DFT results

polar o-phase (Pca21) ZrO₂ containing uncompensated O vacancies at a site concentration of 3.12%, Zr₃₂O₆₂ supercell, -2% biaxial strain in the (111) film plane / r2SCAN+rVV10 / volume per cation site: 32.93 Å^3 / average anion off-centering along the polar direction, relative to the fluorite sites: 0.327 Å / average in-plane normal stress, (σ_1 + σ_2)/2, tension positive: -8.4 GPa